Simulation summary

We ran HSE06 (partly with r²SCAN force constants) + T-matrix and Boltzmann transport on Nb incorporated on the In sublattice in ZnInGaO4 (#160) (modeled as ordered, q = +2 defects at 1E20/cm³, 300 K, single-mode relaxation-time approximation, no phonon scattering by electrons or holes) (remark: the same calculation in r2SCAN missed its lab check on dopants that give free carriers; the defect's scattering is probably a little low; the change in the bonds probably reaches beyond the atoms calculated; the real, disordered material conducts heat much less well) and found that its phonon MFP at 50% thermal conductivity accumulation is 180 nm.